Computed values

## C₁₆H₁₁N₂OP (space group P1̄, no. 2)
r2SCAN+rVV10 results
average Bader volume of C: 11.0 Å^3
average Bader volume of H: 6.4 Å^3
average Bader volume of P: 5.1 Å^3
average Bader volume of O: 21.0 Å^3
average Bader volume of N: 16.5 Å^3

## Ba3Si4P6 (space group P21/m)
r²SCAN results
average Bader volume of Ba: 26.7 Å^3
average Bader volume of Si: 12.2 Å^3
average Bader volume of P: 31.3 Å^3

## PtRhF6 (space group C2)
r²SCAN results
average Bader volume of Pt: 14.3 Å^3
average Bader volume of Rh: 11.8 Å^3
average Bader volume of F: 11.9 Å^3

## Sr₆MgAg (space group I4/mmm, no. 139)
r²SCAN results
average Bader volume of Sr: 41.3 Å^3
average Bader volume of Mg: 56.1 Å^3
average Bader volume of Ag: 51.5 Å^3

## Sr₂Ru₂P₂N (space group C2/m, no. 12)
r²SCAN results
average Bader volume of Sr: 18.0 Å^3
average Bader volume of Ru: 17.6 Å^3
average Bader volume of P: 22.8 Å^3
average Bader volume of N: 13.3 Å^3

## La2Au3Sn6 (space group Cmcm)
r²SCAN results
average Bader volume of La: 23.4 Å^3
average Bader volume of Au: 24.9 Å^3
average Bader volume of Sn: 26.9 Å^3

## CaPd(BO3)2 (space group R-3)
r²SCAN results
average Bader volume of Ca: 11.8 Å^3
average Bader volume of Pd: 10.7 Å^3
average Bader volume of B: 1.6 Å^3
average Bader volume of O: 13.3 Å^3

## TbFeGe₂ (space group P2₁/m, no. 11)
r²SCAN results
average Bader volume of Tb: 17.7 Å^3
average Bader volume of Fe: 13.6 Å^3
average Bader volume of Ge: 20.9 Å^3